Calculated properties

When Ga3AlLi4C4 (P-43m) is calculated with DFT (PBEsol), the harmonic mean of the directional hole effective masses is 0.410 m₀, the polycrystalline shear modulus in the Voigt-Reuss-Hill approximation is 128.4 GPa, the Hill-averaged Young's modulus is 289.6 GPa, the largest normal-mode wavenumber at the simulation cell's Brillouin-zone center is 628.2 cm⁻¹, the enthalpy of mixing ΔH_mix from the F-43m end members LiGaC and LiAlC is 1.035 meV per atom and the isotropic Poisson ratio (VRH) is 0.128. When a (10-10) slab of Hg2Na (about 14 Å thick, with Ag for the outermost Hg) is calculated with DFT (PBEsol), the calculated bandgap energy is 0.0 eV. We ran PET-MAD-S 1.6 (machine-learned potential) on SnS2 (Fd-3m) and found that its formation energy from the elements is -0.5 eV atom⁻¹. Experiment gives SnS2 (hexagonal, P-3m1) a formation enthalpy of -153.6 kJ/mol (298.15 K). When a neutral silicon monovacancy (site 1 of 2) in GeSi2N4 (Cc) (28-atom cell) is calculated with DFT (PBE), the average outward relaxation of the first-neighbor shell around the defect is 0.185 angstrom and the largest displacement of a host atom is 0.278 angstrom. We ran LAK on the (110) surface plane of AlN (Fm-3m) (21.5 Å film) and found that its IP is 4.7 eV. Experiment gives AlN (P63mc) an ionisation energy of 9.5 eV (air-exposed epitaxial film, unchanged after sputter and anneal, synchrotron ARUPS). We ran DFT (PBE) on an oxygen-for-nitrogen substitution (next to 4 Al) in ordered Ga0.5Al0.5N (P-4m2) (25% O) and found that its calculated maximum bandgap in the neighbourhood of the Fermi energy is 1.684 eV and its calculated highest occupied to lowest unoccupied eigenvalue gap is 0.000 eV. We ran vdW-DF-cx on a sheet of CaH2O2 (P-3m1) (2 layers) and found that its electron affinity (EA) is 0.8 eV. When a neutral tellurium monovacancy (site 4 of 4) in Mo2SSeTe2 (Cm) (24-atom cell) is calculated with rVV10 (remark: doubtful), the net magnetic moment of the simulation cell (spin only) is 0.124 Bohr magnetons and the largest on-site spin moment is 0.071 Bohr magnetons. We ran DFT (PBE) on CoPt2NiSi4 (Pm) (under +0.5% of biaxial strain in the (001) plane (on the ordered crystal's own axes)) and found that its lattice parameter a is 5.400 angstrom, its lattice parameter b is 3.445 angstrom and its lattice parameter c is 5.880 angstrom. We ran rVV10 on the (100) surface plane of PbSnBa2O6 (I4/m) (8.9 Å film) and found that its IP is 6.0 eV. When a sheet of BN (P-6m2) (1 layer) is calculated with r2SCAN meta-GGA, the electron affinity (EA) is 0.8 eV. In the lab, BN (cubic, F-43m) shows an electron affinity of -0.3 eV. When the (110) surface plane of thortveitite-type In2Ge2O7 (5.2 Å film) is calculated with DFT-LDA, the electron affinity (EA) is 6.2 eV. When the (010) surface plane of MoWGeSi3 (Amm2) (6.8 Å film) is calculated with PET-OMat-S (machine-learned potential), the surface energy γ is 1.9 J/m2. We ran PET-OMAD-S (machine-learned potential) on Cd4ZnTe5 (R3m) (remark: without LO-TO splitting) and found that its maximum zone-center phonon frequency (no LO-TO splitting) is 184 cm⁻¹. We ran LAK on a neutral magnesium vacancy in face-centered cubic Mg (36-atom cell) and found that its DOS within ~0.4 eV of EF is 0.422 states/eV per atom. We ran revPBE on the neutral hydrogen interstitial in V2Hf2GeSi (P4mm) (24-atom cell) and found that its DOS within ~0.4 eV of EF is 0.451 states/eV per atom.